Computed values

| crystal | symmetry | system | theory | remark | defect formation energy E^f for a mid-gap Fermi level [eV] |
|---|---|---|---|---|---|
| Sr2VN3 | C2/c | V vacancy, in the growth that favours it most | r2SCAN with HSE06 band edges | further charges may be stable | 3.12 |
| BaMgO2 | Cmcm | interstitial O, in the growth that favours it most | r2SCAN with HSE06 band edges | further charges may be stable | 1.40 |